Computed values

## ZrPt2Se5Te (Cm), sheet, 1 layer
TASK results
remark: doubtful
IP: 5.28 eV